Computed values

the Si adatom on Ni/Si-terminated L12 Ni3Si(110), ideal cut, lowest-energy termination by RPBE (remark: not checked against measurements; uses lower magnetic states in which it wasn't relaxed) → effective formation energy at 300 °C relative to the stoichiometric bulk crystal 0.96 eV
ScSi [Cmcm, orthorhombic], V_Sc–V_Si complex by PBEsol (remark: the same calculation in r2SCAN missed its lab check on diffusion in compounds) → effective formation energy at 300 °C and exact stoichiometry 3.72 eV
Rh2Si [Pnma, orthorhombic], point defect V_{Si} by r2SCAN (remark: this method missed its lab check on diffusion in compounds) → effective formation energy at 300 °C and exact stoichiometry 1.43 eV
Mo vacancy on Al/Mo-terminated A15 Mo3Al(211), unreconstructed surface, lowest-energy termination by PBEsol (remark: not checked against measurements; this ideal face wouldn't be stable in equilibrium) → effective formation energy at 300 °C relative to the stoichiometric bulk crystal 0.31 eV
LuAl3 [Pm-3m, cubic], point defect V_{Al} by RPBE (remark: the same calculation in r2SCAN missed its lab check on diffusion in compounds) → effective formation energy at 300 °C and exact stoichiometry 1.12 eV
the Ru adatom on Ru/Si-terminated CsCl-type RuSi(110), ideal cut by r2SCAN (remark: not checked against measurements; its lowest form is Ru on Si's site plus Si adatom; uses lower magnetic states in which it wasn't relaxed) → effective formation energy at 300 °C relative to the stoichiometric bulk crystal 3.12 eV
single Li vacancy on Al3Li(111) (L12 structure, Al/Li termination), outermost atoms shifted to the lowest-energy configuration found without enlarging the as-cut cell by PBEsol (remark: not checked against measurements; its lowest form is Al vacancy plus Al on Li's site; this form of the face wouldn't be stable in equilibrium) → effective formation energy at 300 °C relative to the stoichiometric bulk crystal 0.63 eV
missing aluminum atom on the C2/m CuAl(20-1) surface terminated by a mixed aluminum–copper layer, ideal cut, cell with β = 125° by PBEsol (remark: not checked against measurements; a lower form of the defect may exist; another, rearranged cut of this plane is lower; this ideal face wouldn't be stable in equilibrium) → effective formation energy at 300 °C relative to the stoichiometric bulk crystal 1.01 eV